DFT results

Bi2SbGaS6 (R3m), at 1.5 GPa; r²SCAN+D3(BJ); conduction-band effective mass: 0.28 m_0
hexagonal HgO, biaxial ε∥ = +1.5%, (101̄0) plane; rev-vdW-DF2 (remark: doubtful: the differences between the cells may be largely numerical noise or rounding); conduction-band effective mass: 1.74 m_0
InTlCl₆ (R3̄, rhombohedral); SOGGA11; conduction-band effective mass: 0.69 m_0
In2Al6P5As3 (P3m1); r²SCAN; conduction-band effective mass: 0.39 m_0
CuAl₃As₂S₂ (P4̄m2, tetragonal); HSE (remark: doubtful); conduction-band effective mass: 0.30 m_0
Y₂GaAlN₄ (C2/m, monoclinic), +1% uniaxial deformation along [010]; TASK (remark: doubtful); conduction-band effective mass: 0.39 m_0
BaSrTl2I6 (R3), +1.5% uniaxial strain along [0001]; r²SCAN; conduction-band effective mass: 1.05 m_0
Na2NiCrF7 (Imma), -1.5% biaxial strain in the (001) plane; r²SCAN; conduction-band effective mass: 2.50 m_0
NaBiTi₂O₆ (Cmm2, orthorhombic), same cell size and shape as NaBiSn₂O₆; GGA-PBEsol (remark: doubtful); conduction-band effective mass: 1.03 m_0
SnH₃Cl (Cmc2₁, orthorhombic); r²SCAN+D3(BJ); conduction-band effective mass: 0.49 m_0
Be3HgS4 (P-43m), on the lattice of Be3HgSe4; HSE; conduction-band effective mass: 0.21 m_0
KTl₂TaSe₄ (I4̄2m, tetragonal); GGA-PBEsol; conduction-band effective mass: 1.03 m_0